Simulation summary

With phonons alone in r2SCAN, at 300 K, we obtain for tetragonal Sc2Al5Si [P4/mmm] (spin-orbit: if heavy) a ρph(300 K) from r2SCAN with any SOC correction of 12.95 uOhm cm and an electron λ_mfp (300 K, r2SCAN, any SOC correction applied) of 10.6 nm.
Calculations on hexagonal Y4AsSe3 [P63/mmc] (spin-orbit: if heavy) with phonons alone in r2SCAN, at 300 K yield a ρph(300 K) from r2SCAN with any SOC correction of 31.55 uOhm cm and an electron λ_mfp (300 K, r2SCAN, any SOC correction applied) of 8.1 nm.
Calculations on cubic ordered ScGa0.5Al0.5 [Fm-3m] (spin-orbit: if heavy) with phonons alone in r2SCAN, at 300 K yield a ρph(300 K) from r2SCAN with any SOC correction of 19.84 uOhm cm and an electron λ_mfp (300 K, r2SCAN, any SOC correction applied) of 10.3 nm.
With the Boltzmann equation for a metal (on r2SCAN's electron-phonon coupling, with PBEsol's spin-orbit correction), we obtain for cubic Sc3SnN [Pm-3m] (spin-orbit: if heavy) a ρph(300 K) from r2SCAN with any SOC correction of 31.45 uOhm cm, a minimum over directions of the phonon-limited resistivity ρ at 300 K (r2SCAN, with SOC correction if any) of 31.45 uOhm cm, a r2SCAN electrical resistivity anisotropy ratio (max/min, including any SOC correction) of 1.00, an electron λ_mfp (300 K, r2SCAN, any SOC correction applied) of 4.7 nm, a Drude transport lifetime τtr at T = 300 K of 11.1 fs and an electrical resistivity of a square nanowire 8 nm wide at 300 K (r2SCAN, with any SOC correction) of 52.1 uOhm cm.